First-principles data

Q: What does PET-MAD-S 1.6 (machine-learned potential) give for TiMoCN (space group P-3m1)?
A: The K$_{0}$ is 252 GPa.

Q: What does DFT (r2SCAN) give for NiSi$_{4}$Ti (space group R-3m, rhombohedral)?
A: The K$_{0}$ is 141 GPa.

Task: estimate the rigid-ion Morse (force field) result for Ca2TiO4 (space group Pbam).
Answer: K$_{0}$ 140 GPa

Q: What does PET-OMAD-S (machine-learned potential) give for AgCuZn2 (space group P4/mmm)?
A: The K$_{0}$ is 114 GPa.

Q: What does PET-OMAD-S (machine-learned potential) give for HfS$_{4}$Sn (space group Pnc2, orthorhombic)?
A: The K$_{0}$ is 82 GPa.

Task: estimate the DFT (PBEsol) result for PRb$_{2}$SbSn$_{2}$ (space group P3m1, trigonal).
Answer: K$_{0}$ 26 GPa

Task: estimate the DFT (PBEsol) result for IrNb$_{2}$Ni$_{2}$Ta (space group I4/mmm, tetragonal).
Answer: K$_{0}$ 232 GPa

Q: What does hybrid DFT (HSE06) give for Br$_{6}$KPbTl (space group P312, trigonal)?
A: The K$_{0}$ is 11 GPa.

Q: What does DFT (r2SCAN) give for MgN$_{2}$Sn (space group I-42d, tetragonal)?
A: The K$_{0}$ is 135 GPa.

Q: What does DFT (PBEsol) give for Ag$_{3}$Cu$_{5}$ (space group Cmmm, orthorhombic)?
A: The K$_{0}$ is 145 GPa.

Q: What does PET-MAD-S 1.6+D3(BJ) (machine-learned potential) give for CaCl$_{3}$N$_{3}$Sr$_{3}$Zn$_{2}$ (space group Cm, monoclinic)?
A: The K$_{0}$ is 52 GPa.

Q: What does BEEF-vdW give for CoFe$_{2}$Sn (space group F-43m, cubic)?
A: The K$_{0}$ is 148 GPa.

Q: What does DFT-LDA give for Ag$_{3}$RbSeTe (space group P3m1, trigonal)?
A: The K$_{0}$ is 18 GPa.

Q: What does MACE-MPA-0 (machine-learned potential) give for AsNb$_{5}$P$_{5}$Ta (space group Imm2, orthorhombic)?
A: The K$_{0}$ is 203 GPa.

Task: estimate the DFT (PBEsol) result for Hf$_{2}$InN (space group R-3m, rhombohedral).
Answer: K$_{0}$ 153 GPa

Task: estimate the DFT (PBEsol) result for Ba$_{2}$CaS$_{4}$Sr (space group Cmmm, orthorhombic).
Answer: K$_{0}$ 51 GPa